Computed values

Task: estimate the DD-r2SCAN result for Sr on Hf's site in monoclinic HfO2 (space group P21/c) (net spin 0 μB at charge 0 and 1 μB at charge -1, in a metastable form at charge -1) (remark: one charge is never the lowest (negative U); the host also self-traps holes; such values missed their lab check).
Answer: E_opt (vertical), hole photoionization to the valence band from charge 0 6.27 eV